Calculated properties

β-phase Si3N4 (0001) surface with areal densities of 6.0 NH2/nm² and 6.0 NH/nm², band of the symmetric N-H stretch of NH2 bonded to Hf (the higher in wavenumber of 2 such; one mode per cell) at the reacting site after the step N-HfCl2(NH2)* + NH3 → N-HfCl(NH2)2* + HCl (earlier: HfCl4 binds at N-H and loses Cl as HCl, then NH3 replaces the grafted group's Cl with NH2, releasing HCl), simulation cell of 1.5 nm² by GGA-PBEsol (remark: not checked against measurements; the product may have lower forms) -> infrared intensity (per cell, field normal to the surface) 2.8 km/mol
Pca2₁ HfO2 with 3.12% Be on cation sites, compensated by vacancies on 1.56% of O sites, lattice-matched to the polar phase's (001) plane under 0% biaxial strain, own minimum-energy orientation, cation disorder from a single Hf31BeO63 SQS by HSE06 on r2SCAN+rVV10 geometries (remark: not checked against measurements) -> highest filled level relative to the polar Pca21 film's (aligned at the anions) 0.00 eV, lowest empty level relative to the polar Pca21 film's (aligned at the anions) 0.00 eV
Rh(CH2CHCH2)3* dissociation into Rh(CH2CHCH2)2* and CH2CHCH2* on Rh(100) by harmonic transition-state theory on rev-vdW-DF2 (remark: this method missed its lab check on barriers; a bond is so stretched that an adsorbate may be little more than its pieces; the path may not begin at the reactant's pose; it probably has a faster way to split; the saddle is mainly another motion than the bond's breaking) -> log10 of the forward rate constant in s⁻¹ (200 °C) 13.0, log10 of the forward rate constant in s⁻¹ (300 °C) 13.1, log10 of the forward rate constant in s⁻¹ (400 °C) 13.1
pristine (-111) facet of m-HfO2, surface Hf atom (bonded to 6 O, and to Cl of the adsorbate; 1.3 Å below the adsorbate-free surface's top heavy atom; one of 3 alike) beside the adsorbed product of the step SiCl4 → SiCl3* + Cl*, surface coverage 0.76 nm⁻² by PBEsol ΔSCF on r2SCAN+rVV10 geometries (remark: its lab check passed, but had no case like this; its calibration, in a metal, may not carry over; the product may have lower forms; less sure for a transition metal in a compound) -> core-level Hf 4f7/2 binding energy (from the vacuum level of the adsorbate-free surface, calibrated to one measured line) 21.31 eV